Simulation summary

PBEsol run on cubic cesium cadmium trichloride [Pm-3m] finished: frequency of the lowest Γ-point optical mode (negative values denote imaginary frequencies) = 47.84 cm⁻¹
PBEsol run on rhombohedral TaPt [R-3m] finished: v_L (polycrystal) = 4.481 km s⁻¹, transverse acoustic velocity v_T in polycrystalline form = 2.287 km s⁻¹, Debye temperature from elastic constants = 302.0 K
HSE12s run on cubic Sr2RuAlO6 [Fm-3m], +0.5% biaxial strain parallel to (001) (remark: not the ground state) finished: volume = 11 Å3/atom
r²SCAN run on MgScIrGe [F-43m] finished: theoretical density = 8.692 g/cm³, nearest-neighbor distance averaged over all atoms = 2.747 Å, a-axis lattice constant = 6.344 Å, mean distance d_avg of the 8 nearest atoms from the Ge site = 2.747 Å
PBEsol run on tetragonal AgAuCuPSe4 [I-4] finished: E_f = 0.0 eV per atom
PBEsol run on orthorhombic LuTiGe4 [Amm2] (remark: doubtful: it relaxed to a cell whose proportions differ from the given one's by over 8%; without LO-TO splitting) finished: highest Γ-point phonon frequency = 255 cm⁻¹
HSE06 run on monoclinic Ti2NbGeSi5 [C2] finished: volume = 14 Å3/atom
HSE06 run on rhombohedral CdZnIn4O8 [R3m], (0001) in-plane biaxial strain of +1.6%, no out-of-plane cell relaxation finished: theoretical band-gap energy = 2.0 eV
TPSS run on RuPdAlGa [Pmmm] finished: density of states within about 0.2 eV of the Fermi energy = 0.295 states/eV per atom, mean magnitude of the group velocity on the Fermi surface = 5.588 10⁵ m/s
r²SCAN run on rhombohedral Mg2Cd3S5 [R3m], at p = 0.5 GPa finished: static dielectric constant ε_0 = 8
vdW-DF-C09 run on orthorhombic Cd2Zn3Se4Te [Imm2] finished: E_f = -0.5 eV per atom
PBEsol run on Al2NP [Pmc21], -1% biaxial strain in the (010) plane finished: strain energy = 2.170 meV atom⁻¹, half-trace of the in-plane stress tensor (compression negative) = -2.320 GPa